DFT results

the Mg-Ni-Cu-Zn compound MgNiCuZn (F4̄3m, cubic) (at 10 gigapascals) was studied in WC, where its computed VBM–CBM gap equals 0.0 eV. the La-Au-Zn compound LaAu₂Zn₃ (P6/mmm, hexagonal) was studied in PBEsol, where its elastic stiffness c33 equals 174.4 GPa, its elastic stiffness c44 equals 40.64 GPa, its free-carrier plasma energy averaged over all directions equals 5.234 eV, its unscreened plasma energy in the basal plane equals 4.865 eV, its bare c-axis plasma frequency ωp,c equals 5.902 eV and its direction-averaged ρλ equals 12.14 10⁻¹⁶ Ω m². Hf₃NbCN₃ (Immm, orthorhombic) was studied in r2SCAN+SOC, where its electronic density of states near the Fermi level (within about 0.2 eV) equals 0.276 states/eV per atom. ScTiRh (P-62m) was studied in OFR2, where its electronic density of states near the Fermi level (within about 0.2 eV) equals 1.213 states/eV per atom.